a free-standing (001) film of 6 cation layers cut from polar orthorhombic (Pca21) ZrO2, polar axis c, with 1 × (O replaced by 2 Cl) on each face per 27 Å² cell, faces named by its polarization as cut / r2SCAN+rVV10 (remark: not checked against measurements; the film left that phase as it relaxed, and what it became depends on the search) / layer-averaged bond length for cation layer 1 (layer 1 at the positive polar face) 2.221 Å / layer-averaged bond length for cation layer 2 (layer 1 at the positive polar face) 2.145 Å / layer-averaged bond length for cation layer 3 (layer 1 at the positive polar face) 2.147 Å / layer-averaged bond length for cation layer 4 (layer 1 at the positive polar face) 2.147 Å / layer-averaged bond length for cation layer 5 (layer 1 at the positive polar face) 2.145 Å / layer-averaged bond length for cation layer 6 (layer 1 at the positive polar face) 2.221 Å
reaction Co(tmeda)Cl2* → CoCl2* + tmeda* on Si-terminated CoSi2(111), tmeda: tetramethylethylenediamine / RPBE//rev-vdW-DF2 (remark: the barrier may be far too high, as the path may not begin at the reactant's lowest pose; only an estimate, as no saddle converged) / intrinsic activation energy of the surface step, from the adsorbed reactant 0.72 eV / E_TS − E(gas-phase reactant) 0.38 eV
NbCl5 adsorbed on α-cristobalite SiO2(101) with 2.4 OSiMe3 and 2.4 OH per nm², coverage 0.61 per nm², intact / RPBE-D3//r2SCAN+rVV10 (remark: not checked against measurements; distant slab atoms move, so it may depend on the cell's size; one of several forms of this termination) / electronic adsorption energy ΔE_ads, exothermic negative -0.43 eV
oxygen vacancy in 5:1:6 amorphous In-Ga-Zn oxide (In:Ga:Zn cation ratio), realization no. 6 of the 162-atom cell, electron chemical potential at the CBM, atomic reference ½O₂ / r2SCAN (remark: a learned potential made the glass; not checked against measurements) / minimum formation energy among the sites for charge +2 1.92 eV / minimum formation energy among the sites for charge 0 2.67 eV